Calculations on silver tetrafluoroaurate (112) [I4/mcm] on indium monoselenide (0001) [P6_3/mmc] with r²SCAN+rVV10 with HSE06 band edges yield a valence band lineup (AgAuF4 measured from InSe) of -1.69 eV and a conduction band lineup (AgAuF4 measured from InSe) of -0.508 eV.
With r²SCAN+rVV10 with HSE06 band edges, we obtain for strontium manganite (111) [Pm-3m] on platinum tetrafluoride (010) [Fdd2] a valence band lineup (SrMnO3 measured from PtF4) of 0.224 eV and a conduction band lineup (SrMnO3 measured from PtF4) of -1.13 eV.
With r²SCAN+rVV10 with HSE06 band edges, we obtain for MgBe2N2(0001) [P-3m1] on tantalum(V) nitride (001) [Cmcm] a valence band lineup (MgBe2N2 measured from Ta3N5) of -0.235 eV and a conduction band lineup (MgBe2N2 measured from Ta3N5) of 2.96 eV.
Calculations on tin selenide (010) [Cmcm] on SrSi6N8(100) [Imm2] with r²SCAN+rVV10 with HSE06 band edges yield a valence band lineup (SnSe measured from SrSi6N8) of 2.73 eV and a conduction band lineup (SnSe measured from SrSi6N8) of -1.23 eV.
Calculations on Ca3GeO(110) [Imma] on molybdenum disulfide (0001) [P6_3/mmc] with r²SCAN+rVV10 with HSE06 band edges yield a valence band lineup (Ca3GeO measured from MoS2) of 1.34 eV and a conduction band lineup (Ca3GeO measured from MoS2) of 0.507 eV.
Calculations on magnesium germanium phosphide (001) [I-42d] on gallium arsenide (100) [F-43m] with r²SCAN+rVV10 with HSE06 band edges yield a valence band lineup (MgGeP2 measured from GaAs) of -0.692 eV and a conduction band lineup (MgGeP2 measured from GaAs) of 0.0877 eV.
With r²SCAN+rVV10 with HSE06 band edges, we obtain for barium peroxide (001) [I4/mmm] on SrTiN2(001) [P4/nmm] a valence band lineup (BaO2 measured from SrTiN2) of -1.81 eV and a conduction band lineup (BaO2 measured from SrTiN2) of 0.133 eV.
With r²SCAN+rVV10 with HSE06 band edges, we obtain for P42/nmc HfO2(101) on R-3m RbLaO2(0001) a valence band lineup (HfO2 measured from RbLaO2) of -4.88 eV and a conduction band lineup (HfO2 measured from RbLaO2) of -3.32 eV.